Calculated properties

DFT (LDA) predicts that VMoSi2 (Pmm2, #25) (on the lattice of TiMoSi2) has a density of states within about 0.2 eV of the Fermi level of 0.770 states/eV per atom and a mean Fermi velocity of 4.092 10⁵ m/s. DFT-r2SCAN gives MgIr2Sn2 (P-3m1, #164) (-0.75% biaxial strain in the (11-20) plane) a density of states within about 0.2 eV of the Fermi level of 0.378 states/eV per atom, an energy relative to the unstrained cell of 1.680 meV/atom and a mean in-plane stress, positive in tension of -1.911 GPa. PBEsol+SOC predicts that La2AgCd3 (P-6m2, #187) has a density of states within about 0.2 eV of the Fermi level of 0.715 states/eV per atom. DFT-r2SCAN predicts that TaMo3CN3 (P3m1, #156) has a density of states within about 0.2 eV of the Fermi level of 0.550 states/eV per atom. DFT-HSE06 gives TiMoSi2C4 (P3m1, #156) (at 12 GPa) a density of states within about 0.2 eV of the Fermi level of 0.133 states/eV per atom. DFT (LDA) gives ScCu4Ga (Cmmm, #65) a density of states within about 0.2 eV of the Fermi level of 0.509 states/eV per atom. DFT-PBEsol gives LiAu2ZnAl (P3m1) (on the lattice of MgAu2ZnAl) a density of states within about 0.2 eV of the Fermi level of 0.351 states/eV per atom, a Drude plasma energy (mean over directions) of 6.959 eV, a Drude plasma energy (in the basal plane) of 6.469 eV, a Drude plasma energy (along c) of 7.846 eV, a resistivity times mean free path, ρλ (mean over directions) of 10.12 10⁻¹⁶ Ω m² and a resistivity times mean free path, ρλ (in the basal plane) of 11.80 10⁻¹⁶ Ω m². MS1 gives Zr6CO2 (P-31m) a density of states within about 0.2 eV of the Fermi level of 0.830 states/eV per atom. vdW-DF3-opt2 gives SrMg2La (P4/mmm) a density of states within about 0.2 eV of the Fermi level of 0.954 states/eV per atom, a shear modulus (Hill average) of 17.37 GPa, a Young's modulus (Hill average) of 42.99 GPa, an elastic constant C11 of 38.55 GPa, an elastic constant C12 of 25.54 GPa and an elastic constant C13 of 18.61 GPa. rMS-RPBEl predicts that NiAs-type titanium arsenide (+4.5% shear strain between [11-20] and [1-100]) has a density of states within about 0.2 eV of the Fermi level of 0.754 states/eV per atom, a mean Fermi velocity of 3.168 10⁵ m/s, an energy relative to the unstrained cell of 5.757 meV/atom and a shear stress of 2.304 GPa. DFT-PBEsol predicts that InGaNAs (Pm) has a density of states within about 0.2 eV of the Fermi level of 0.174 states/eV per atom, a shear modulus (Hill average) of 30.83 GPa, a Young's modulus (Hill average) of 82.51 GPa, a Poisson's ratio (Hill average) of 0.338, a Vickers hardness (empirical estimate) of 4.655 GPa and a longitudinal speed of sound in a polycrystal of 4.574 km/s. DFT-HSE06 gives TiNb4 (R-3m) a density of states within about 0.2 eV of the Fermi level of 1.123 states/eV per atom. optB88-vdW predicts that Sr2Au3Si (R-3m, #166) has a density of states within about 0.2 eV of the Fermi level of 0.372 states/eV per atom. SCAN+rVV10 predicts that Si2CGe (P-4m2, #115) (-1.5% uniaxial strain along [100]) has a density of states within about 0.2 eV of the Fermi level of 0.064 states/eV per atom. GAM predicts that Zr2PdAl3 (R-3m, #166) has a density of states within about 0.2 eV of the Fermi level of 1.022 states/eV per atom. LAK gives V3S4Se2 (P3m1) (on the lattice of Sn3S4Se2) a density of states within about 0.2 eV of the Fermi level of 0.646 states/eV per atom, a spin polarisation near the Fermi level of 84.85 % and a largest spin moment on one atom of 1.554 μB. optB88-vdW predicts that In3P2As (P-3m1) (+0.5% uniaxial strain along [0001]) has a density of states within about 0.2 eV of the Fermi level of 0.515 states/eV per atom. rev-vdW-DF2 gives NbNi4 (I4/m, #87) a density of states within about 0.2 eV of the Fermi level of 1.169 states/eV per atom. DFT (LDA) predicts that CoPt2 (Immm, #71) has a density of states within about 0.2 eV of the Fermi level of 1.131 states/eV per atom, a mean Fermi velocity of 3.467 10⁵ m/s, a spin polarisation near the Fermi level of -34.74 % and a largest spin moment on one atom of 1.858 μB. DFT-r2SCAN predicts that Zr2TaN3 (Immm, #71) has a density of states within about 0.2 eV of the Fermi level of 0.348 states/eV per atom. DFT-HSE06 predicts that MoAgPt (I4mm) (on the lattice of MoRhPt) has a density of states within about 0.2 eV of the Fermi level of 0.417 states/eV per atom and a mean Fermi velocity of 6.582 10⁵ m/s. DFT-PBEsol predicts that B19 TiPt (+2.25% shear strain between [100] and [010]) has a density of states within about 0.2 eV of the Fermi level of 0.986 states/eV per atom, a mean Fermi velocity of 3.418 10⁵ m/s, an energy relative to the unstrained cell of 1.809 meV/atom and a shear stress of 1.677 GPa. r2SCAN+rVV10 gives ZrCdCu (P-6m2, #187) a density of states within about 0.2 eV of the Fermi level of 0.538 states/eV per atom, a mean Fermi velocity of 4.585 10⁵ m/s, a Drude plasma energy (mean over directions) of 4.575 eV, a Drude plasma energy (in the basal plane) of 2.681 eV, a Drude plasma energy (along c) of 6.958 eV and a resistivity times mean free path, ρλ (mean over directions) of 12.80 10⁻¹⁶ Ω m². DFT (LDA) gives zincblende cupric oxide (+2.4% uniaxial strain along [110]) a density of states within about 0.2 eV of the Fermi level of 1.115 states/eV per atom, a mean Fermi velocity of 2.895 10⁵ m/s, an energy relative to the unstrained cell of 0.955 meV/atom and a uniaxial stress, positive in tension of 1.333 GPa. DFT-HSE06 predicts that Nb3C2 (R-3c, #167) (on the lattice of Zr3C2) has a density of states within about 0.2 eV of the Fermi level of 0.535 states/eV per atom. DFT-r2SCAN predicts that CsCoS2 (Immm, #71) (-2.4% uniaxial strain along [001]) has a density of states within about 0.2 eV of the Fermi level of 0.417 states/eV per atom, a spin polarisation near the Fermi level of 56.90 %, a largest spin moment on one atom of 2.521 μB, an energy relative to the unstrained cell of 1.076 meV/atom and a uniaxial stress, positive in tension of -0.494 GPa. DFT (LDA) predicts that Ni3Pb (P63/mmc, #194) has a density of states within about 0.2 eV of the Fermi level of 0.630 states/eV per atom. DFT-PBEsol gives InGa3N3As (P3m1, #156) a density of states within about 0.2 eV of the Fermi level of 0.122 states/eV per atom. DFT-r2SCAN gives Heusler TaNi2Al (-0.5% biaxial strain in the (001) plane) a density of states within about 0.2 eV of the Fermi level of 0.547 states/eV per atom, a mean Fermi velocity of 3.836 10⁵ m/s, an energy relative to the unstrained cell of 0.262 meV/atom and a mean in-plane stress, positive in tension of -0.750 GPa. DFT-HSE06 predicts that TaHf4VC3 (P3m1, #156) has a density of states within about 0.2 eV of the Fermi level of 0.469 states/eV per atom, a spin polarisation near the Fermi level of 2.34 % and a largest spin moment on one atom of 0.678 μB. DFT-HSE06 gives BaPtP2 (P2/m, #10) a density of states within about 0.2 eV of the Fermi level of 0.065 states/eV per atom, a shear modulus (Hill average) of 40.59 GPa, a Young's modulus (Hill average) of 103.3 GPa, a Poisson's ratio (Hill average) of 0.273, a longitudinal speed of sound in a polycrystal of 4.297 km/s and a transverse speed of sound in a polycrystal of 2.402 km/s. r2SCAN+D3(BJ) predicts that BaLaTe2 (R-3m, #166) has a density of states within about 0.2 eV of the Fermi level of 0.500 states/eV per atom and a mean Fermi velocity of 5.310 10⁵ m/s.